DFT results

Formula & Space group & Method & Result \\
\hline
Br3 Ca1 O4 Sb3 & I4mm & DFT-HSE06 & calculated minimum direct band gap 1.92 eV; calculated band gap including spin-orbit coupling 1.66 eV; calculated minimum direct band gap with spin-orbit coupling 1.86 eV \\
As1 Cl2 Rb5 S4 & Amm2 & DFT-HSE06 & calculated minimum direct band gap 3.38 eV; calculated band gap including spin-orbit coupling 3.38 eV \\
C$_{20}$H$_{28}$N$_6$O$_6$ & P-1 & r²SCAN+rVV10 & calculated minimum direct band gap 2.92 eV \\
Na1 Pd1 S3 U1 & Cmcm & DFT-HSE06 & calculated minimum direct band gap 1.34 eV \\
Ca1 Co1 H6 K1 & F-43m & DFT-HSE06 & calculated minimum direct band gap 4.38 eV; calculated band gap including spin-orbit coupling 4.32 eV \\
K2 O6 Sr2 Te1 & C2/m & DFT-HSE06 & calculated minimum direct band gap 4.06 eV; calculated band gap including spin-orbit coupling 4.00 eV; calculated minimum direct band gap with spin-orbit coupling 4.06 eV \\
NaSr2InCl6 & R3 & DFT-HSE06 & calculated minimum direct band gap 4.40 eV; calculated band gap including spin-orbit coupling 4.38 eV \\
Br5 H1 K2 Sn1 & Cmc2$_1$ & r²SCAN+rVV10 & calculated minimum direct band gap 2.63 eV; calculated band gap including spin-orbit coupling 2.45 eV \\
Au3 Cs2 F12 Li1 & R-3 & DFT-HSE06 & calculated minimum direct band gap 4.65 eV; calculated band gap including spin-orbit coupling 4.52 eV; calculated minimum direct band gap with spin-orbit coupling 4.56 eV \\
Au1 Cl5 S1 & P2$_1$/c & r²SCAN+rVV10 & calculated minimum direct band gap 2.04 eV; calculated band gap including spin-orbit coupling 2.01 eV \\
O7 S1 Te2 & Pmn2$_1$ & DFT-HSE06 & calculated minimum direct band gap 5.01 eV; calculated band gap including spin-orbit coupling 4.77 eV; calculated minimum direct band gap with spin-orbit coupling 4.85 eV \\
C$_{17}$H$_{19}$NO$_2$S & Cc & DFT-HSE06 & calculated minimum direct band gap 3.82 eV; calculated band gap including spin-orbit coupling 3.82 eV \\